{"formula": "tetragonal ZrPdCu", "sg": "I4mm", "xc": "r2SCAN+rVV10", "bulk modulus B [GPa]": 158}
{"formula": "L10 VIr", "sg": "P4/mmm", "case": "without spin polarization", "xc": "DFT (r2SCAN)", "crystal density [g cm⁻³]": 14.80, "cohesive energy [eV/atom]": 6.45, "DOS at the Fermi level [per eV per atom]": 1.02}